Simulation summary

Within GGA-PBEsol, an Al monomer on W(100) (remark: the same calculation in r2SCAN+rVV10 missed its lab check on metal adatoms) is found to have an Ead, free-atom reference (negative for exothermic adsorption) of -5.184 eV.

Within r2SCAN+rVV10, a lone Al adatom on an W-doped Al(111) surface (1/4 of top-layer sites substituted) (remark: this method missed its lab check on metal adatoms; the added element's arrangement is assumed) is found to have an Ead, free-atom reference (negative for exothermic adsorption) of -3.026 eV.

an adsorbed Zn monomer on ML 1T-PtS₂ was studied in GGA-PBEsol (remark: the same calculation in r2SCAN+rVV10 missed its lab check on metal adatoms), where its Ead, free-atom reference (negative for exothermic adsorption) equals -0.363 eV.

Within rev-vdW-DF2, single Bi adatom, θ-TaN(0001) with full NH coverage in place of the next N (remark: the same calculation in r2SCAN+rVV10 missed its lab check on metal adatoms; it has partly or wholly broken a bond of the surface; an idealized termination) is found to have an Ead, free-atom reference (negative for exothermic adsorption) of -1.016 eV.

a single Pt adatom on Pt(111) at an I coverage of 0.25 ML was studied in GGA-PBEsol (remark: the same calculation in r2SCAN+rVV10 missed its lab check on metal adatoms; the adatom is metastable, as it's lower once it enters or rearranges the surface; the added element's arrangement is assumed), where its Ead, free-atom reference (negative for exothermic adsorption) equals -5.790 eV.

one W atom adsorbed on two Rh monolayers grown pseudomorphically on Ir(111) was studied in r2SCAN+rVV10 (remark: this method missed its lab check on metal adatoms; the program warned about an electronic state; the slab's magnetism may be an artefact; the added element's arrangement is assumed), where its Ead, free-atom reference (negative for exothermic adsorption) equals -6.823 eV.

Within GGA-PBEsol, a single Pt atom adsorbed on the Ru(0001) surface at a biaxial tensile strain of 3% (remark: the same calculation in r2SCAN+rVV10 missed its lab check on metal adatoms) is found to have an Ead, free-atom reference (negative for exothermic adsorption) of -6.081 eV.

an adsorbed Pt monomer on ML 1T-HfSe₂ was studied in rev-vdW-DF2 (remark: the same calculation in r2SCAN+rVV10 missed its lab check on metal adatoms), where its Ead, free-atom reference (negative for exothermic adsorption) equals -4.697 eV.

a Pb monomer on Rh(100) was studied in GGA-PBEsol (remark: the same calculation in r2SCAN+rVV10 missed its lab check on metal adatoms), where its Ead, free-atom reference (negative for exothermic adsorption) equals -5.169 eV.

Within GGA-PBEsol, a lone W adatom on the Pb-alloyed Ta(110) surface, with Pb in 25% of top-layer sites (remark: the same calculation in r2SCAN+rVV10 missed its lab check on metal adatoms; the adatom is metastable, as it's lower once it enters or rearranges the surface; the added element's arrangement is assumed) is found to have an Ead, free-atom reference (negative for exothermic adsorption) of -6.410 eV.

a single Cr adatom on bare InAs(110) was studied in rev-vdW-DF2 (remark: the same calculation in r2SCAN+rVV10 missed its lab check on metal adatoms; the adatom is metastable, as it's lower once it enters or rearranges the surface; it lies within the top layers, so is no ordinary adatom), where its Ead, free-atom reference (negative for exothermic adsorption) equals -2.336 eV.

Within r2SCAN+rVV10, a single Pt atom adsorbed on Au(111) at a biaxial strain of −3% (remark: this method missed its lab check on metal adatoms) is found to have an Ead, free-atom reference (negative for exothermic adsorption) of -4.012 eV.